Crystal, Space group, System, Theory, Result
Be2CdGe5As2Te2, P-4m2, -, DFT-r2SCAN, heat of formation -0.2 eV per atom
HfMoSi, Pnma, dilute solid solution of copper, DFT-r2SCAN, enthalpy of dissolution per Cu atom -0.01 eV; dissolution energy of copper at saturation 0.13 eV; volume change per Cu solute atom 0.4 Å^3; excess of the dissolution enthalpy at saturation over its element-referenced value 0.14 eV
CsNaSe, P4/nmm, -, r²SCAN+rVV10, bulk modulus B_0 22 GPa
V6ReFe, I4/mmm, -, DFT-r2SCAN, density 8.69 g cm⁻³; energy relative to competing phases 24 meV per atom; crystal binding energy relative to isolated atoms 5.20 eV per atom; N(E_F) 0.65 per eV per atom